DFT results

We ran r2SCAN+rVV10 on Ti3Se4(10-10) [P6_3/m] with a Pd(111) [Fm-3m] overlayer and found that its shortest nearest-neighbor distance across the interface is 2.33 Å and its contact potential difference Φ(Pd) − Φ(Ti3Se4) is 1.72 eV.

We ran r2SCAN+rVV10 on W(100) [Im-3m] with a TbZn(100) [Pm-3m] overlayer and found that its work of separation is 4.33 J/m^2, its shortest nearest-neighbor distance across the interface is 2.55 Å and its contact potential difference Φ(TbZn) − Φ(W) is -0.166 eV.

We ran r2SCAN+rVV10 with HSE06 band edges on monolayer ZrS3 on HfN(100) (remark: the sheet didn't stay whole; this method failed a lab check: a barrier's change between two contacts, against spectra) and found that its n-type Schottky barrier height is 0.0743 eV and its p-type Schottky barrier height is 1.95 eV.

We ran r2SCAN+rVV10 with HSE06 band edges on the HfSe2(0001) [P-3m1]/MoSe2(0001) [P6_3/mmc] interface and found that its Ev(HfSe2) - Ev(MoSe2) is -0.522 eV and its Ec(HfSe2) - Ec(MoSe2) is -0.924 eV.

We ran r2SCAN+rVV10 on SnNb2O6(100) [C2/c] with a PrPt2(111) [Fd-3m] overlayer and found that its shortest nearest-neighbor distance across the interface is 2.35 Å and its interface dipole is -0.864 eV.

We ran r2SCAN+rVV10 with HSE06 band edges on Al(110) [Fm-3m] on a Bi2S3(100) [Pnma] substrate (remark: this method failed a lab check: a barrier's change between two metals on one substrate) and found that its n-type Schottky barrier height is -0.324 eV and its p-type Schottky barrier height is 1.95 eV.

We ran r2SCAN+rVV10 on GdSb(100) [Fm-3m] with a Hf3Al3C5(0001) [P6_3/mmc] overlayer and found that its work of separation is 1.60 J/m^2, its shortest nearest-neighbor distance across the interface is 2.71 Å and its contact potential difference Φ(Hf3Al3C5) − Φ(GdSb) is -1.14 eV.

When the ZnGeAs2(110) [I-42d]/Si(110) [Fd-3m] interface is calculated with r2SCAN+rVV10 with HSE06 band edges, the Ev(ZnGeAs2) - Ev(Si) is 0.227 eV and the Ec(ZnGeAs2) - Ec(Si) is 0.132 eV.

We ran r2SCAN+rVV10 with HSE06 band edges on C2/m TaSb2(001) on Cmce BaB2Se6(001) (remark: this method failed a lab check: a barrier's change between two metals on one substrate) and found that its n-type Schottky barrier height is 0.880 eV and its p-type Schottky barrier height is 1.71 eV.

When Im-3m Cr(110) on P63/mcm Mn5Ge3(10-10) is calculated with r2SCAN+rVV10, the work of separation is 4.08 J/m^2, the shortest nearest-neighbor distance across the interface is 2.39 Å and the contact potential difference Φ(Cr) − Φ(Mn5Ge3) is 0.0972 eV.

When a CdSe/MgTe heterostructure, (001) orientation, at the in-plane lattice constant of Zn0.5625Cd0.4375Te is calculated with HSE06 with spin–orbit coupling, the Ec(MgTe) - Ec(CdSe) is 1.81 eV, the Ev(CdSe) - Ev(MgTe) is -0.0667 eV, the calculated bandgap of CdSe is 1.27 eV and the calculated bandgap of MgTe is 3.01 eV.

We ran r2SCAN+rVV10 on P-3m1 HfS2(0001) on 4H SiC(0001)B, fit 2 and found that its work of separation is 0.792 J/m^2, its shortest nearest-neighbor distance across the interface is 2.21 Å and its interface dipole is 0.178 eV.